Simulation summary

Si0.5Ge0.5(100), with OH on each dimer's Si and H on its Ge, on alternate sides of the row, after replacing 3.3 OH per nm² by Cl, reaction OH(surface) + HCl(g) → Cl(surface) + H2O(g), 1.23 nm² cell by rev-vdW-DF2//r²SCAN+rVV10 (remark: r2SCAN+rVV10 missed its lab check on metals; one random arrangement of the alloy) → mean energy of reaction for building up this coverage from zero -0.24 eV, average reaction energy from 2.4 per nm² to this coverage -0.23 eV